Calculated properties

At the r2SCAN on HSE06 geometries level, Tc on Si's site in zinc-blende SiGe (F-43m) (an ordered alloy, charge 0, spin 1/2, about D2d symmetry, nucleus: Si with 4 Ge at 2.40 Å, 7.84 Å from the atom with the most spin, mean of 4 alike) shows a spin density integrated over the atom's Voronoi cell of 0.002 electrons.

According to r2SCAN, an O atom (bonded to 2 Ga and 2 Zn; 3.04 Å from the defect) at an O vacancy (charge 0; the missing O was bonded to 3 Ga; nearest metals Ga at 1.5 Å, Ga at 1.9 Å, Ga at 2.2 Å, Ga at 3.1 Å and Zn at 3.4 Å) in gallium zinc oxide (amorphous, 2 Ga per 1 Zn) (remark: not checked against measurements; a learned potential made the glass; includes a lasting rearrangement of the glass; with the core hole its sign may differ) has an O 1s BE shift (initial state only) vs. mean O BE of the defect-free film of -0.34 eV and an initial-state ΔBE(O 1s) vs. the same atom without the defect of -0.25 eV.

According to rev-vdW-DF2, Al(acac)(CH₃)₂* = Al(CH₃)₂* + acac* over Cu(111) (acac: acetylacetonate) (remark: this method missed its lab check; DFT didn't follow the whole path; the top lies below the separated reactants or products) has an activation barrier relative to the adsorbed reactant of 1.50 eV and a saddle-point energy with respect to the gaseous reactant of 0.78 eV.

At the optB86b-vdW level, a bilayer of HfSSe (S-Hf-Se from the bottom) on HfSSe (Se-Hf-S from the bottom) in AcB CaB stacking (sites lettered from the bottom, anions in capitals) (remark: not checked against measurements) shows a dipole potential step (upper vacuum relative to lower vacuum) of -24.3 mV, a rigid-layer shear mode frequency of 12.2 cm^-1, a rigid-layer compressional mode frequency of 28.6 cm^-1 and an atom-averaged electrostatic potential of the upper layer minus that of the lower layer of -18.5 mV.

At the RPBE//r2SCAN+rVV10 level, the reaction HCl(g) → Cl(surface) + 1/2 H2(g) on Cl-adsorbed diamond(100) (θ = 4.0 Cl/nm², clean starting surface: 2×1, symmetric dimers) (1.01 nm² surface cell) (remark: r2SCAN+rVV10 missed its lab check on metals; r2SCAN+rVV10's magnetism here may be an artefact) shows an avg. reaction energy, zero to current coverage of -0.78 eV.

At the r2SCAN level, In on Hf's site next to Ta on Hf's site in monoclinic HfO2 (P21/c) (charge 0) shows a Bader partial charge q on one hafnium atom lying 4.5 Å from the defect center of 2.65 e.

At the HSE06 level, the hafnium–hafnium complex (Hf_{Al}–Hf_{Al}) in alpha-Al₂O₃ (R-3c, #167) (charge 0, spin 1, about Ci symmetry, nucleus: Al with 6 O at 1.84 to 2.01 Å, 3.57 Å from the atom with the most spin, mean of 2 alike) (remark: the ground state is unsure) shows an aluminum-27 nuclear quadrupole coupling eQV_zz/h of -4.81 MHz, a η_Q of 0.39, a spin density integrated over the atom's Voronoi cell of 0.003 electrons, a s-orbital spin population in the atom's PAW sphere of 0.001 electrons, a spin-up minus spin-down p occupation in the atom's PAW sphere of 0.001 electrons and an integrated d spin density inside the atomic PAW sphere of 0.001 electrons.

At the PBEsol ΔSCF on r2SCAN geometries level, a Hf atom (bonded to 7 O at 1.98 to 2.31 Å; bonded to the added O; 2.7 Å into the monoclinic HfO2(010) from the electrode's outer plane) at interstitial O (1.5 Å outside the electrode's outer plane) in a stack of monoclinic HfO₂(010) film with Mo(110) top and bottom electrodes and 5.6 × 10¹⁴ cm⁻² of extra oxygen (remark: atoms' shifts narrowly missed their lab check; one small model of the interface; without the defect, a final state screened by an electron from the metal, up to 1 eV under the poorly screened one; a final state screened by an electron from the metal, up to 1 eV under the poorly screened one; the frozen core made Hf's shifts 21% too large in test molecules) shows a defect-induced shift in the Hf 4f binding energy of the same atom of -0.05 eV, a Hf 4f chemical shift due to initial-state effects, relative to the same atom in the defect-free system of -0.30 eV and a core-hole screening contribution to the Hf 4f shift with respect to the same atom in the absence of the defect of 0.25 eV.